ZrSnVSe6 (space group No. 156) | MACE-MPA-0 (machine-learned potential) (remark: doubtful: it includes the strain energy of another functional's geometry) | E_form -0.73 eV atom⁻¹
Mn3SO6 (space group No. 146) | LAK (remark: doubtful: it includes the strain energy of another functional's geometry) | E_form -1.58 eV atom⁻¹
titania (space group No. 62) | r2SCAN | E_form -3.26 eV atom⁻¹; vs lab value: TiO2 (phase not stated): formation enthalpy = -944.7 kJ/mol (298 K)
sodalite-type Al6Cd4O12S | PW91 (remark: doubtful: it includes the strain energy of another functional's geometry) | E_form -2.35 eV atom⁻¹
vanadium monocarbide (space group No. 187) | PET-OMat-S (machine-learned potential) | E_form -0.23 eV atom⁻¹; vs lab value: VC (B1, Fm-3m): formation enthalpy = -105.1 kJ/mol, or -0.5446 eV/atom (298 K)
InSb3Se3Te3 (space group No. 8) | PBE+D3(BJ) | E_form -0.15 eV atom⁻¹
NbTa2P3 (space group No. 190) | PET-OMat-S (machine-learned potential) | E_form -0.35 eV atom⁻¹
AgCo (space group No. 43) | PBE | E_form 0.42 eV atom⁻¹
niobia (space group No. 139) | PBE (remark: doubtful: it includes the strain energy of another functional's geometry) | E_form -2.57 eV atom⁻¹; vs lab value: Nb2O5 (phase not stated): formation enthalpy = -1905 kJ/mol (298 K)
Sc2Sb2SeTe5 (space group No. 8) | PBE+D3(BJ) | E_form -0.70 eV atom⁻¹
Pb3Si5 (space group No. 25) | PET-OMat-S (machine-learned potential) | E_form 0.34 eV atom⁻¹
Fe2Cr (space group No. 69) | PET-OMat-S (machine-learned potential) (remark: not the ground state) | E_form 0.05 eV atom⁻¹
SnZn2GeO6 (space group No. 146) | revPBE+D3(BJ) (remark: doubtful: it includes the strain energy of another functional's geometry) | E_form -1.50 eV atom⁻¹
Zn2SeTe (space group No. 156) | LDA | E_form -0.52 eV atom⁻¹
HfAl2PbO6 (space group No. 123) | MS2 (remark: doubtful: it includes the strain energy of another functional's geometry) | E_form -2.51 eV atom⁻¹
NbZrO4 (space group Pmn21) | SevenNet-l3i5 (machine-learned potential) | E_form -2.81 eV atom⁻¹
SiGe5Sb8 (space group No. 6) | LDA | E_form 0.34 eV atom⁻¹
rhombohedral cadmium metastannate | PBE | E_form -1.40 eV atom⁻¹
Ni2Co3Fe5 (space group No. 123) | PET-OMat-S (machine-learned potential) | E_form 0.00 eV atom⁻¹
InN (space group F-43m) | rVV10 | E_form 0.03 eV atom⁻¹; vs lab value: InN (P63mc): formation enthalpy = -4.8 kcal/mol (298 K)
HgTiNSb (space group P3m1) | PET-MAD-S 1.6 (machine-learned potential) (remark: doubtful: it relaxed to a cell whose proportions differ from the given one's by over 8%) | E_form 0.13 eV atom⁻¹
L12 GaFe3 | PBEsol | E_form -0.13 eV atom⁻¹
PbZnS2 (space group No. 59) | PBEsol | E_form -0.49 eV atom⁻¹
WNbTaC3 (space group No. 190) | PET-OMat-S (machine-learned potential) | E_form -0.04 eV atom⁻¹
GeBi2SeTe3 (space group Imm2) | PBE | E_form -0.12 eV atom⁻¹
Zn4GeBr4 (space group No. 215) | PET-OMat-S (machine-learned potential) | E_form -0.32 eV atom⁻¹
Mo3TiSe3Te5 (space group No. 156) | optB88-vdW (remark: doubtful: it includes the strain energy of another functional's geometry) | E_form -0.43 eV atom⁻¹
TiWSi2 (space group No. 166) | PET-OMat-S (machine-learned potential) | E_form 0.00 eV atom⁻¹
Pb2SnTiO6 (space group P4mm) | PBEsol | E_form -1.94 eV atom⁻¹
Cr2WVN2 (space group No. 99) | r2SCAN (remark: doubtful: it includes the strain energy of another functional's geometry) | E_form -0.48 eV atom⁻¹
VTaS5 (space group No. 65) | LAK (remark: doubtful: it includes the strain energy of another functional's geometry) | E_form -0.51 eV atom⁻¹
CrK2O3 (space group No. 64) | PBE+U | E_form -2.00 eV atom⁻¹